Computed values

[r2SCAN+D4] Cd2Zn3S4Se in I-4m2: CBM effective mass = 0.17 m₀
[r2SCAN] Hf2TiSiC4 in P3m1: CBM effective mass = 0.54 m₀
[r2SCAN] InAlBAs3 in Pmn2_1: CBM effective mass = 0.37 m₀
[WC] SrCaAuP in F-43m: CBM effective mass = 0.14 m₀
[MS1] SrSnS2 in Pm: CBM effective mass = 0.24 m₀
[HSE06+D3(BJ)] LiBiOSe in P4/nmm: CBM effective mass = 0.24 m₀
[EV93] Ba4PI5 in C2/m (remark: doubtful): CBM effective mass = 0.62 m₀
[r2SCAN] In3Al2P4N in Imm2: CBM effective mass = 0.15 m₀
[PBEsol] LiCu2VSeS3 in Cm (remark: doubtful): CBM effective mass = 2.68 m₀
[PBEsol] TlGa4AlP6 in P3m1 (remark: doubtful): CBM effective mass = 0.26 m₀
[r2SCAN] RbKAu2C4 in P-4m2: CBM effective mass = 0.31 m₀
[TASK] Na2Li2HfO4 in C2/m (remark: doubtful): CBM effective mass = 1.19 m₀
[GFN1-xTB (tight binding)] B7NP6 in I-4m2: CBM effective mass = 0.79 m₀
[r2SCAN+D3(BJ)] Cs2Ag2SiC3 in Pmm2: CBM effective mass = 0.58 m₀
[PBEsol] Pb4GeSe2Te3 in R3m: CBM effective mass = 0.12 m₀
[PBEsol] RbAuF6 in R-3 (remark: doubtful): CBM effective mass = 4.44 m₀
[r2SCAN] InGaP2O8 in C2: CBM effective mass = 0.60 m₀
[PBEsol] ZnScAlSSe3 in P1: CBM effective mass = 0.76 m₀
[r2SCAN+SOC] CdTiN2 in R-3m: CBM effective mass = 1.15 m₀
[r2SCAN] Al5N3O3 in Pmm2 (remark: doubtful): CBM effective mass = 0.53 m₀
[PBEsol] BaSr2ZnTe4 in P2/m: CBM effective mass = 0.10 m₀
[LDA] Li2CdGeSe2Te2 in Fmm2 (remark: doubtful): CBM effective mass = 0.23 m₀
[HLE17] Zn4SnSiO8 in I-4: CBM effective mass = 0.36 m₀
[r2SCAN+rVV10] BaCdW2O8 in I-4m2: CBM effective mass = 0.98 m₀
[mBJ] Sn2HfSiO8 in C2/m: CBM effective mass = 0.38 m₀
[TASK] MgCd3S2Te2 in P3m1: CBM effective mass = 0.21 m₀
[OFR2] BaSrAgAuO4 in P-1: CBM effective mass = 0.41 m₀
[r2SCAN] InGa4Al2As7 in R3m: CBM effective mass = 0.06 m₀
[AM05] FrK2I2Cl in Cm: CBM effective mass = 0.37 m₀
[PBEsol] thallic phosphate in I-4: CBM effective mass = 0.77 m₀
[PBEsol] FrLiZnTeSe in C222_1: CBM effective mass = 0.15 m₀
[MN15-L] SrCaS2 in R-3m: CBM effective mass = 0.42 m₀